First-principles data

When orthorhombic Mg3SeTe2 [Imm2] is calculated with DFT (PBEsol), the density is 3.659 g/cm³, the mean distance to the nearest neighbour is 2.648 Å, the lattice constant a is 4.437 Å, the lattice constant b is 13.32 Å, the lattice constant c is 6.251 Å and the mean distance from the Mg site to its 4 nearest neighbours is 2.717 Å.

We ran DFT (PBE) on A15 Nb3Os [Pm-3n] (+2% uniaxial strain along [001]) and found that its density is 11.23 g/cm³, its mean distance to the nearest neighbour is 2.658 Å, its shortest distance from Os to its first shell of neighbours is 2.870 Å, its longest distance from Os to its first shell of neighbours is 2.927 Å and its mean transverse strain is -0.438 %. Measurements on unstrained Nb3Os (Pm-3n) find a density of 11.59 g/cm³.

We ran DFT (PBE) on cubic RuSi2 [Fm-3m] and found that its density is 5.711 g/cm³, its mean distance to the nearest neighbour is 2.458 Å, its lattice constant a is 5.676 Å and its mean distance from the Ru site to its 8 nearest neighbours is 2.458 Å.

We ran DFT (PBEsol) on monoclinic TiW [P2_1/m] and found that its density is 12.23 g/cm³, its mean distance to the nearest neighbour is 2.695 Å, its lattice constant a is 2.745 Å, its lattice constant b is 4.463 Å, its lattice constant c is 5.227 Å and its β of the conventional cell is 100.7 °.

We ran DFT (PBE) on monoclinic Li2O3 [C2/m] and found that its density is 2.140 g/cm³, its mean distance to the nearest neighbour is 1.634 Å, its lattice constant a is 4.133 Å, its lattice constant b is 16.62 Å, its lattice constant c is 3.210 Å and its β of the conventional cell is 119.4 °.

When gamma′-AlPt3 is calculated with DFT (PBEsol), the density is 17.50 g/cm³, the mean distance to the nearest neighbour is 2.738 Å, the lattice constant a is 3.873 Å and the mean distance from the Al site to its 12 nearest neighbours is 2.738 Å. Experimentally, it has a = 3.876 Å (Cu3Au type). Experimentally, AlPt3 (phase not stated) has a density of 17.453 g/cm³ (X-ray).

We ran DFT (PBEsol) on rhombohedral Li2O6SbV [R-3] and found that its density is 4.801 g/cm³, its mean distance to the nearest neighbour is 1.896 Å, its lattice constant a is 5.007 Å, its lattice constant c is 13.51 Å and its mean distance from the V site to its 6 nearest neighbours is 1.872 Å.

We ran DFT (PBEsol) on cubic CaLaMg4 [F-43m] and found that its density is 2.786 g/cm³, its mean distance to the nearest neighbour is 3.241 Å, its lattice constant a is 8.700 Å and its mean distance from the La site to its 16 nearest neighbours is 3.645 Å.

We ran DFT (PBEsol) on orthorhombic TaTiW2 [Pmmm] and found that its density is 15.41 g/cm³, its mean distance to the nearest neighbour is 2.744 Å, its lattice constant a is 3.160 Å, its lattice constant b is 4.486 Å, its lattice constant c is 4.534 Å and its mean distance from the Ti site to its 8 nearest neighbours is 2.754 Å.

We ran DFT (PBEsol) on tetragonal ClIInNa [P4/mmm] and found that its density is 3.781 g/cm³, its mean distance to the nearest neighbour is 3.088 Å, its lattice constant a is 4.620 Å, its lattice constant c is 6.176 Å and its mean distance from the In site to its 6 nearest neighbours is 3.207 Å.

We ran DFT (PBEsol) on germanium-II and found that its density is 6.577 g/cm³, its mean distance to the nearest neighbour is 2.652 Å, its lattice constant a is 5.115 Å, its lattice constant c is 2.804 Å and its mean distance from the Ge site to its 6 nearest neighbours is 2.702 Å. In experiments on Ge (diamond cubic, Fd-3m), the density is 5.323 g/cm³ (293 K).

When alpha-copper gallium oxide is calculated with DFT (PBEsol), the density is 6.271 g/cm³, the mean distance to the nearest neighbour is 1.882 Å, the lattice constant a is 2.974 Å, the lattice constant c is 17.14 Å and the mean distance from the Ga site to its 6 nearest neighbours is 1.993 Å. In the lab, it shows a density of 6.034 g/cm³ (X-ray) and a = 2.98, c = 17.1 Å (delafossite).

When orthorhombic HfLa2Sc [Pmm2] is calculated with DFT-LDA, the density is 7.907 g/cm³, the mean distance to the nearest neighbour is 3.213 Å, the lattice constant a is 3.286 Å, the lattice constant b is 5.490 Å, the lattice constant c is 5.836 Å and the mean distance from the Hf site to its 12 nearest neighbours is 3.319 Å.

We ran DFT (PBE) on tetragonal CoRuSi6V [I4mm] and found that its density is 4.919 g/cm³, its mean distance to the nearest neighbour is 2.399 Å, its lattice constant a is 3.563 Å, its lattice constant c is 20.18 Å and its mean distance from the V site to its 8 nearest neighbours is 2.540 Å.

When Pb2FeNbO6 [P4/mmm] is calculated with DFT (PBEsol), the density is 8.852 g/cm³, the mean distance to the nearest neighbour is 2.105 Å, the lattice constant a is 3.951 Å, the lattice constant c is 7.920 Å and the mean distance from the Pb site to its 12 nearest neighbours is 2.804 Å. Experimentally, PbNb0.5Fe0.5O3 (alloy, rhombohedral perovskite, R3m) has a density of 8.47 g/cm³ (ceramic, 298 K, X-ray density, X-ray diffraction).

When orthorhombic cobalt monosilicide [Pmmn] is calculated with DFT (PBE), the density is 6.429 g/cm³, the mean distance to the nearest neighbour is 2.345 Å, the lattice constant a is 2.756 Å, the lattice constant b is 3.404 Å, the lattice constant c is 4.791 Å and the mean distance from the Co site to its 10 nearest neighbours is 2.499 Å. Measurements on CoSi (cubic, P213) find a density of 6.65 g/cm³.

We ran PBE+D3(BJ) on hexagonal ReS4V [P-6m2] and found that its density is 6.252 g/cm³, its mean distance to the nearest neighbour is 2.362 Å, its lattice constant a is 3.132 Å, its lattice constant c is 11.42 Å and its mean distance from the V site to its 6 nearest neighbours is 2.330 Å.

We ran DFT (PBE) on cubic AuGa2Li [Fm-3m] and found that its density is 8.616 g/cm³, its mean distance to the nearest neighbour is 2.780 Å, its lattice constant a is 6.421 Å and its mean distance from the Li site to its 8 nearest neighbours is 2.780 Å.

When CuPt-type AsGa2Sb is calculated with DFT (PBEsol), the density is 5.451 g/cm³, the mean distance to the nearest neighbour is 2.503 Å, the lattice constant a is 4.166 Å, the lattice constant c is 20.43 Å and the mean distance from the Sb site to its 4 nearest neighbours is 2.604 Å.

We ran DFT (PBE) on monoclinic N4OSSi4 [Cm] and found that its density is 2.812 g/cm³, its mean distance to the nearest neighbour is 1.749 Å, its lattice constant a is 5.505 Å, its lattice constant b is 9.526 Å, its lattice constant c is 4.874 Å and its β of the conventional cell is 90.72 °.

When hexagonal GeRu [P6_3/mmc] is calculated with DFT (PBEsol), the density is 7.953 g/cm³, the mean distance to the nearest neighbour is 2.399 Å, the lattice constant a is 4.156 Å, the lattice constant c is 4.850 Å and the shortest distance from Ru to another atom is 2.399 Å.

When rock-salt indium monotelluride (uniaxial [001] strain of -3%) is calculated with DFT (PBE), the density is 6.570 g/cm³, the mean distance to the nearest neighbour is 3.049 Å, the shortest distance from In to its first shell of neighbours is 3.049 Å, the longest distance from In to its first shell of neighbours is 3.170 Å and the mean transverse strain is 0.836 %. Measurements on unstrained InTe (I4/mcm) find a density of 6.29 g/cm³ (298 K).

We ran DFT-LDA on rhombohedral magnesium silicon nitride [R3m] and found that its density is 3.164 g/cm³, its mean distance to the nearest neighbour is 1.770 Å, its lattice constant a is 3.047 Å, its lattice constant c is 15.75 Å and its mean distance from the Si site to its 4 nearest neighbours is 1.819 Å. As measured, MgSiN2 (Pna21) has a density of 3.12 g/cm³ (X-ray density, X-ray powder diffraction).

We ran PBE+D3(BJ) on trigonal SSe3TiW [P3m1] and found that its density is 7.024 g/cm³, its mean distance to the nearest neighbour is 2.499 Å, its lattice constant a is 3.314 Å, its lattice constant c is 12.45 Å and its mean distance from the Ti site to its 6 nearest neighbours is 2.528 Å.